Computed values

crystal & space group & theory & Re(ε) at 633 nm & ε″(633 nm) \\
\hline
ScAuIn2 & I4/mmm, no. 139 & r2SCAN & -14 & 25 \\
Sc6C2PSe3 & C2/m & r2SCAN & 15 & 7.9 \\
Ca2YRh & Amm2, no. 38 & r²SCAN+rVV10 & -3.8 & 11 \\
Sr2GaSi & Amm2 & r2SCAN & 6.3 & 17 \\
Cu2AgAu6 & C2/m, no. 12 & r2SCAN & -9.2 & 5.4 \\
La3Mg5 & Im-3m, no. 229 & r2SCAN & -5.9 & 16 \\
Mg2Au8Sn & Immm, no. 71 & r2SCAN & -17 & 19 \\
YAu8 & I4/mmm, no. 139 & r2SCAN & -14 & 9.5 \\
Zr4SnGeC2 & P-6m2, no. 187 & r2SCAN & 3.5 & 18 \\
TaSiSe & P4/nmm, no. 129 & r²SCAN+rVV10 & 7.8 & 11 \\
MoNi2Pt6 & C2/m, no. 12 & r2SCAN & -21 & 36 \\
Sr2Ag2Ge & C2/c & r2SCAN & -3.6 & 18 \\
CaIr2Zn3 & P6/mmm, no. 191 & r2SCAN & -8.0 & 14 \\
LiEuCo4P4 & P4/mmm, no. 123 & r2SCAN & -0.97 & 15 \\
TiF & R-3m, no. 166 & r²SCAN+U+rVV10 & 11 & 13 \\
PaOTe & P4/nmm, no. 129 & r²SCAN+rVV10 & 11 & 6.0 \\
Zr2Ni3Si & R-3m, no. 166 & r2SCAN & -5.1 & 21 \\
RuRh2Al8 & Immm & r2SCAN & 11 & 12 \\
Ti2MoMn & P4/mmm, no. 123 & r2SCAN & -3.4 & 25 \\
Y3Pd2Sn3 & Cmcm & r2SCAN & 2.5 & 15 \\
TiIrPtAl & I-4m2 & r2SCAN & 16 & 22 \\
Sr2AgAs2 & C2/m, no. 12 & r²SCAN+rVV10 & 15 & 9.0 \\
Ca2Pd3AgAl4 & P-4m2 & r2SCAN & -13 & 8.4 \\
Zr2Au3Al4 & Cmce, no. 64 & r2SCAN & 2.0 & 17 \\
Hf2AlSn & P21/m & r2SCAN & 4.6 & 20 \\
ordered Mg0.5Zn1.5Au & Immm, no. 71 & r2SCAN & -13 & 21 \\
NbPt2 & Immm, no. 71 & r2SCAN & 6.7 & 24 \\
LuThPt2 & Amm2, no. 38 & r2SCAN & -1.6 & 11 \\
SnBiAs2 & R3m, no. 160 & r²SCAN+rVV10 & 3.4 & 27 \\
VFe4Rh & Cmmm, no. 65 & r2SCAN & 6.7 & 26 \\
Ca3Pt4Zn7 & C2/m, no. 12 & r2SCAN & -14 & 15 \\
NiI2F2 & Cmmm & r²SCAN+U+rVV10 & -3.4 & 2.5 \\